Within r2SCAN+rVV10, NbIBr3 in Immm, No. 71 is found to have a calculated density of 4.93 g/cc, an energy above the lowest-energy combination of other phases of 4 meV/atom and an atomization energy per atom of 3.48 eV/atom. BaAuSb2 in P21/m was studied in r2SCAN meta-GGA, where its calculated E_gap equals 0.0 eV. the lithium molybdenum oxide LiMoO3 in R3c, No. 161 was studied in r2SCAN meta-GGA, where its calculated density equals 4.90 g/cc, its energy above the lowest-energy combination of other phases equals 68 meV/atom, its atomization energy per atom equals 5.34 eV/atom and its electronic density of states at the Fermi level N(EF) equals 0.29 per eV per atom. AgMoCl6 in C2 was studied in r2SCAN+U+rVV10, where its site magnetic moment (max.) equals 1.38 μB, its saturation magnetic polarisation Js equals 0.06 T and its min(E_non-FM) − EFM equals 9 meV per magnetic atom.